Computed values

[GGA-PBEsol] tetragonal FeMn in P4/mmm, no. 123, (101) slab, 11.9 Å film (remark: doubtful): surface energy = 3.0 J/m2